{"formula": "a-HfO2 with a surface OH coverage of 6.7 per nm²", "case": "reaction O-H* + HfCl4 → O-HfCl3* + HCl at a full inhibitor layer of FC6H4NH2 (bound by FC6H4NH2 + OH* → C6H5NF* + H2O; 3.3 per nm²), 1.19 nm² cell", "xc": "r2SCAN+rVV10", "remark": "not checked against measurements; from a constrained structure, not a true saddle; one patch of a glass that a learned potential made; the top may be a constrained point on the way into the layer", "transition-state energy relative to the separated reactants [eV]": -0.42, "ΔE_TS, inhibited minus uninhibited surface, each at its best site [eV]": 1.22}